[ωB97X-D3(BJ)] the product complex of the gas-phase abstraction Ru(MeCp)2 + O → Ru(cyclo[C(CH2)CHCHCHCH])(MeCp) + OH, triplet: r(C–H) of the scissile bond = 3.78 Å, MBO of the C–H bond that breaks in the reaction = 0.00, separation of the oxygen and hydrogen atoms between which the reaction forms a bond = 0.97 Å, Mayer bond order (MBO) of the O–H bond created during the reaction = 0.94
[ωB97X-D3(BJ)] the gas-phase abstraction Ir(Me-amd)(CO)2 + NH2 → Ir(CH3NC(CH3)NCH2)(CO)2 + NH3, Me-amd: N,N'-dimethylacetamidinate: d(C-H) for the reacting bond of reactant 1 = 1.10 Å, Mayer bond order (MBO) of the reactive C–H bond in the first reactant = 0.95, Ir Hirshfeld charge (first reactant) = 0.06 e, q_Hirshfeld(C) at the reaction site in the first reactant = -0.07 e
[ωB97X-D3(BJ)] gas-phase abstraction Ti(CH3CH(CH3)O)4 + CH3 → Ti(CH3CH(CH3)O)3(CH3C(CH3)O) + CH4: d(C-H) for the reacting bond of reactant 1 = 1.11 Å, Mayer bond order (MBO) of the reactive C–H bond in the first reactant = 0.93, Ti Hirshfeld charge (first reactant) = 0.60 e, q_Hirshfeld(C) at the reaction site in the first reactant = 0.04 e
[ωB97X-D3(BJ)] reactant complex of the gas-phase abstraction Rh(EtCp)(chd) + CH3 → Rh(cyclo[C(CHCH3)CHCHCHCH])(chd) + CH4, doublet; chd: 1,3-cyclohexadiene: r(C–H) of the scissile bond = 1.10 Å, MBO of the C–H bond that breaks in the reaction = 0.93, separation of the carbon and hydrogen atoms between which the reaction forms a bond = 2.91 Å, Mayer bond order (MBO) of the C–H bond created during the reaction = 0.00
[ωB97X-D3(BJ)] the reactant complex of the gas-phase abstraction Cu(Me-amd) + H → Cu(CH3NC(CH3)NCH2) + H2, doublet; Me-amd: N,N'-dimethylacetamidinate: r(C–H) of the scissile bond = 1.10 Å, MBO of the C–H bond that breaks in the reaction = 0.96, interatomic distance for the H-H bond made in the reaction = 3.48 Å, MBO(H–H) for the bond made in the reaction = 0.00
[ωB97X-D3(BJ)] gas-phase abstraction Cu(P(CH3)3)Cp + H → Cu(P(CH2)(CH3)2)Cp + H2: d(C-H) for the reacting bond of reactant 1 = 1.10 Å, Mayer bond order (MBO) of the reactive C–H bond in the first reactant = 0.94, Cu Hirshfeld charge (first reactant) = 0.28 e, q_Hirshfeld(C) at the reaction site in the first reactant = -0.17 e
[ωB97X-D3(BJ)] the reactant complex of the gas-phase abstraction Rh(acac)3 + CH3 → Rh(CH3C(O)CHC(CH2)O)(acac)2 + CH4, doublet; acac: acetylacetonate: r(C–H) of the scissile bond = 1.10 Å, MBO of the C–H bond that breaks in the reaction = 0.94, separation of the carbon and hydrogen atoms between which the reaction forms a bond = 2.97 Å, Mayer bond order (MBO) of the C–H bond created during the reaction = 0.00
[ωB97X-D3(BJ)] the reactant complex of the gas-phase abstraction Rh(EtCp)(CO)2 + OH → Rh(cyclo[C(CHCH3)CHCHCHCH])(CO)2 + H2O, doublet: r(C–H) of the scissile bond = 1.10 Å, MBO of the C–H bond that breaks in the reaction = 0.92, separation of the oxygen and hydrogen atoms between which the reaction forms a bond = 2.44 Å, Mayer bond order (MBO) of the O–H bond created during the reaction = 0.00
[ωB97X-D3(BJ)] the gas-phase abstraction Sc(Me-amd)3 + H → Sc(CH3NC(CH2)NCH3)(Me-amd)2 + H2, Me-amd: N,N'-dimethylacetamidinate: d(C-H) for the reacting bond of reactant 1 = 1.10 Å, Mayer bond order (MBO) of the reactive C–H bond in the first reactant = 0.94, Sc Hirshfeld charge (first reactant) = 0.50 e, q_Hirshfeld(C) at the reaction site in the first reactant = -0.10 e
[ωB97X-D3(BJ)] gas-phase reaction Cu(acac)2 + NH2 → Cu(CH3C(O)CHC(CH2)O)(acac) + NH3, acac: acetylacetonate: d(C-H) for the reacting bond of reactant 1 = 1.10 Å, Mayer bond order (MBO) of the reactive C–H bond in the first reactant = 0.95, Cu Hirshfeld charge (first reactant) = 0.65 e, q_Hirshfeld(C) at the reaction site in the first reactant = -0.11 e
[ωB97X-D3(BJ)] transition state of the gas-phase abstraction Rh(EtCp)(CO)2 + Cl → Rh(cyclo[C(CH2CH2)CHCHCHCH])(CO)2 + HCl, doublet path: C···H separation in the bond undergoing cleavage = 1.41 Å, Mayer bond order of the scissile carbon–hydrogen bond = 0.41, interatomic distance R(Cl-H) of the incipient bond = 1.46 Å, Mayer bond order of the forming Cl-H bond = 0.63
[ωB97X-D3(BJ)] reactant complex of the gas-phase abstraction Cu(hfac)(vtms) + H → Cu(Si(CH2)(CH3)2(CHCH2))(hfac) + H2, doublet; hfac: hexafluoroacetylacetonate, vtms: vinyltrimethylsilane, SiC5H12: r(C–H) of the scissile bond = 1.10 Å, MBO of the C–H bond that breaks in the reaction = 0.92, interatomic distance for the H-H bond made in the reaction = 2.52 Å, MBO(H–H) for the bond made in the reaction = 0.00
[ωB97X-D3(BJ)] gas-phase abstraction Ir(CH3NC(CH3)NCH3)(CO)2 + OH → Ir(CH3NC(CH3)NCH2)(CO)2 + H2O, Me-amd: N,N'-dimethylacetamidinate: d(C-H) for the reacting bond of reactant 1 = 1.10 Å, Mayer bond order (MBO) of the reactive C–H bond in the first reactant = 0.95, Ir Hirshfeld charge (first reactant) = 0.06 e, q_Hirshfeld(C) at the reaction site in the first reactant = -0.07 e
[ωB97X-D3(BJ)] an intermediate of the gas-phase oxidative addition IrCp + CH4 → IrH(CH3)Cp, triplet, with both the old and the new bonds: r(C–H) of the scissile bond = 1.14 Å, MBO of the C–H bond that breaks in the reaction = 0.84, separation of the iridium and carbon atoms between which the reaction forms a bond = 2.33 Å, Mayer bond order (MBO) of the Ir–C bond created during the reaction = 0.29, separation of the iridium and hydrogen atoms between which the reaction forms a bond = 1.99 Å, Mayer bond order (MBO) of the Ir–H bond created during the reaction = 0.18
[ωB97X-D3(BJ)] Al(N(CH3)2)3 + NH2 → Al(CH3NCH2)(N(CH3)2)2 + NH3 (gas-phase abstraction): d(C-H) for the reacting bond of reactant 1 = 1.11 Å, Mayer bond order (MBO) of the reactive C–H bond in the first reactant = 0.95, Al Hirshfeld charge (first reactant) = 0.58 e, q_Hirshfeld(C) at the reaction site in the first reactant = -0.07 e
[ωB97X-D3(BJ)] transition structure for RhH2(CH3)(PF3)3 formation from RhH(PF3)3 and CH4 by gas-phase oxidative addition, singlet path: C···H separation in the bond undergoing cleavage = 1.61 Å, Mayer bond order of the scissile carbon–hydrogen bond = 0.31, interatomic distance R(Rh-C) of the incipient bond = 2.22 Å, Mayer bond order of the forming Rh-C bond = 0.71, interatomic distance R(Rh-H) of the incipient bond = 1.59 Å, Mayer bond order of the forming Rh-H bond = 0.66
[ωB97X-D3(BJ)] the gas-phase abstraction Si(CH3)3(N(CH3)2) + Cl → Si(CH2)(CH3)2(N(CH3)2) + HCl: d(C-H) for the reacting bond of reactant 1 = 1.10 Å, Mayer bond order (MBO) of the reactive C–H bond in the first reactant = 0.92, q_Hirshfeld(C) at the reaction site in the first reactant = -0.24 e
[ωB97X-D3(BJ)] Ga(CH3)3···NH2 pre-reaction complex for gas-phase abstraction leading to Ga(CH2)(CH3)2 + NH3, doublet: r(C–H) of the scissile bond = 1.09 Å, MBO of the C–H bond that breaks in the reaction = 0.97, separation of the nitrogen and hydrogen atoms between which the reaction forms a bond = 3.30 Å, Mayer bond order (MBO) of the N–H bond created during the reaction = 0.00